r2SCAN+rVV10 predicts that In3AsP2 in Cc (remark: without LO-TO splitting) has a highest zone-center phonon of 335 cm⁻¹.